Within HSE06+D3(BJ), a 2D sheet of RhSb3S8 (space group No. 166) (2 layers) is found to have a calculated E_gap of 0.00 eV.
Within WC, the (100) surface plane of ZnNiRhTa (space group No. 119) (5.8 Å film) is found to have a calculated E_gap of 0.00 eV.